DFT results

| Formula | Symmetry | Case | Method | Result |
|---|---|---|---|---|
| (010) CrMoO4 surface | Cmmm, orthorhombic | - | RPBE | adsorption energy of OH by RPBE 0.24 eV; adsorption energy of OOH by RPBE 3.32 eV; adsorption energy of OH less that of OOH by RPBE -3.076 eV |
| RuP | Pnma | (011) surface | RPBE | adsorption energy of OH by RPBE -0.06 eV; adsorption energy of COOH by RPBE -0.31 eV; adsorption energy of OH less that of COOH by RPBE 0.25 eV |